Formula & Symmetry & Case & Functional & Remark & Result & lab value \\
\hline
Ac4O4BrCl3 & I4mm & - & DFT (r2SCAN) & - & electron effective mass 0.52 m_0 & - \\
As2 Nb5 Si1 & I4/mcm & - & DFT-PBEsol & - & elastic stiffness c33 293.3 GPa; elastic stiffness c44 97.08 GPa; ν (Hill average) 0.276; polycrystalline longitudinal elastic wave velocity v_l 6.429 km/s; S-wave velocity of the polycrystalline material 3.577 km/s; Θ_D (elastic) 471.3 K & - \\
Cu2 V1(101) surface & I4/mmm & slab thickness = 9.8 Å & MS-PBEl & - & electronic density of states near the Fermi level (within about 0.2 eV) 0.904 states/eV per atom & - \\
Ti5Cu2Ni & I4/mmm & - & MACE-MPA-0 (machine-learned potential) & doubtful: the cell and its end members may not have kept one structure & mixing energy relative to Ti5Ni3 and Ti5Cu3 in the Im-3m structure -2.386 meV atom⁻¹ & - \\
MnRhCoGa & F-43m & - & DFT-PBEsol & - & a-axis lattice constant 5.821 Å & - \\
Fr3 Lu1 S6 Y2 & C2/m & - & DFT (r2SCAN) & - & S-wave velocity of the polycrystalline material 2.211 km/s; Θ_D (elastic) 236.4 K & - \\
Ca1 In3 Mg1 Sr3 & R3m & - & DFT-PBEsol & - & polycrystalline longitudinal elastic wave velocity v_l 3.525 km/s; S-wave velocity of the polycrystalline material 2.056 km/s; Θ_D (elastic) 215.3 K & - \\
Ag1 B1 Pd1 Pt1(11-20) surface & R3m & slab thickness = 4.6 Å & DFT (r2SCAN) & - & electron work function 4.64 eV & - \\
La1 Se2 & C2/m & Sb(Se) (next to 4 La and 1 Se), sublattice concentration 1/16 & r²SCAN+D3(BJ)-ATM & doubtful: it includes the strain energy of another functional's geometry & substitution energy 2.20 eV & - \\
Al4 La1 Pd2 Ru1 & R-3m & N(i)^{0}, 32-atom cell, chemical potentials of the pure elements & DFT (r2SCAN) & - & formation energy -1.59 eV & - \\
Nb2Mo & I4/mmm & (001) surface, 4.9 Å film & MS-B86bl & - & electron work function 3.42 eV & - \\
Ta3Nb2W5 & P2/m & - & optPBE-vdW & doubtful: it includes the strain energy of another functional's geometry & enthalpy of formation -0.06 eV atom⁻¹ & - \\
Sc4RuCu2Ga & R-3m & Si substituting for Ga, 1 in 4 & r²SCAN+SOC & - & substitution energy -0.14 eV & - \\
Ga1 In2 Se2 Te1 & Cm & freestanding sheet, 1-layer slab & GW (G0W0 from r²SCAN) & - & calculated E_gap 2.95 eV & - \\
O4 Ti1 Zn2 & P4_322 & Si(Zn) (6-fold site), sublattice concentration 1/8 & vdW-DF2 & doubtful: the moment doesn't fit the electron count, so bands are partly filled on this k-mesh & total magnetic moment per cell 0.961 Bohr magnetons; maximum site-projected spin moment 0.755 Bohr magnetons & - \\
BaMgBiH & P3m1 & (11-20) surface, 12.0 Å film & hybrid DFT (HSE06) & - & calculated smallest valence-to-conduction band gap at the same k-point 1.763 eV & - \\
Ir3Co2 & R-3m & (10-11) surface, 4.6 Å film & DFT-PBEsol & doubtful & electronic density of states near the Fermi level (within about 0.2 eV) 1.508 states/eV per atom & - \\
Au5 Ta1(10-10) surface & P-62m & slab thickness = 4.3 Å & hybrid DFT (HSE06) & doubtful: it includes the strain energy of another functional's geometry & specific surface energy 1.39 J m⁻² & - \\
InGaSb2 & Pmn21 & Al substituting for In (site 2 of 2), 1 in 8 & SevenNet-l3i5 (machine-learned potential) & - & substitution energy -0.05 eV & - \\
Ag2 Au5(001) surface & C2/c & slab thickness = 11.2 Å & DFT (r2SCAN) & - & ⟨d_NN⟩ 2.814 Å; height difference between the highest and lowest nuclei in the film 10.29 Å; minimum interatomic distance 2.756 Å & - \\
Ir1 O12 Y6 & R-3 & O(i)^{0}, calculated in a cell of 38 atoms & r²SCAN+rVV10 & - & total magnetic moment per cell 6 Bohr magnetons; maximum site-projected spin moment 1.385 Bohr magnetons & - \\
ordered Ga0.4Al0.6P & I-4m2 & Ge(P) (site 1 of 3), sublattice concentration 1/25 & DFT (r2SCAN) & - & substitution energy 2.47 eV & - \\
Al1 Cr2 In1 Se6 & Cm & - & MS-B86bl & - & total magnetic moment per atom 0.60 μB/atom & - \\
Sc2SiTe & R-3m & (10-10) surface, 4.5 Å film & r²SCAN+SOC & doubtful: it includes the strain energy of another functional's geometry & specific surface energy 1.02 J m⁻² & - \\
Bi3 Ca2 & C2/m & - & r²SCAN+SOC & - & electronic density of states near the Fermi level (within about 0.2 eV) 0.437 states/eV per atom & - \\
Al1 Cu2 Fe1 O4 & P-3m1 & - & rigid-ion Morse (force field) & - & lowest Γ-point phonon frequency excluding acoustic modes (imaginary reported as negative) -76.26 cm^-1 & - \\
As1 Ga4 N1 P2(010) surface & Cm & slab thickness = 7.4 Å & HSE12 & - & ionisation energy 6.07 eV & - \\
Ga2 Mg4 N1(110) surface & I4_1/amd & slab thickness = 6.0 Å & hybrid DFT (HSE06) & - & electron work function 3.42 eV & - \\
Ba3 Ca1 O9 Ru2 & P-3m1 & Fe(Ru), with 16.7% iron & DFT (r2SCAN) & - & a-axis lattice constant 5.791 Å; c-axis lattice parameter 7.144 Å; mean distance between the dopant and its 6 nearest neighbours 1.902 Å; volume change per atom 0.460 % & - \\
ullmannite-type IrBiTe(001) surface & - & slab thickness = 16.3 Å & DFT-PBEsol & - & E_vac − E_CBM 4.54 eV & - \\
InGaAs2 & P-4m2 & (100) surface, 10.4 Å film & HISS & - & calculated smallest valence-to-conduction band gap at the same k-point 1.597 eV & bulk Ga0.5In0.5As (alloy, F-43m): band gap 0.75 eV \\
Mg4ZnSTeSe3 & P1 & - & SCAN0 & - & median energy of optical excitations 7.775 eV & - \\